compound & space group & case & method & result \\
\hline
ZrOS & P213 & - & r2SCAN meta-GGA & mean phonon frequency (Zr) 202 cm-1; mean phonon frequency (O) 435 cm-1; mean phonon frequency (S) 269 cm-1 \\
Ba₃Y(BO₃)₃ & R-3 & - & r2SCAN meta-GGA & rms displacement at 298 K (O, c) 0.095 Å; rms displacement at 298 K (O, perpendicular to c) 0.105 Å \\
Nb3S2 & I4/mmm & - & r2SCAN+rVV10 & nearest neighbours (Nb–S) 2.55 Å \\
MnGe2O6 & P42/mnm & at 300 K & r2SCAN+U & cubic forces at classical thermal displacements percent of harmonic 12; four phonon percent of heat carrying phonons scattering 3; tunnelling percent of conductivity 1 \\
HgAsP & R3m & - & r2SCAN meta-GGA & powder d 91.5 pm/V; largest d with pump and harmonic polarised alike 137 pm/V; Miller ratio 0.049 pm/V \\
CrNiP & P-62m & - & r2SCAN meta-GGA & nearest neighbours (Ni–P) 2.25 Å; nearest neighbours (Cr–P) 2.40 Å \\
ZrSe & Pnma & - & r2SCAN meta-GGA & highest mode slope 3.5 cm-1/GPa; highest mode Gruneisen parameter 1.71; least Gruneisen parameter of modes from 50 cm-1 0.5; bulk modulus 111 GPa \\
La₂Hf₂O₅S₂ & I4/mmm & p-type conduction & r2SCAN+SOC & Seebeck coefficient at 300 K (doping 1e+18 per cm³) 510 μV/K; Seebeck coefficient at 300 K (doping 1e+19 per cm³) 314 μV/K; Seebeck coefficient at 300 K (doping 1e+20 per cm³) 141 μV/K; Seebeck coefficient at 300 K (doping 1e+21 per cm³) 48 μV/K \\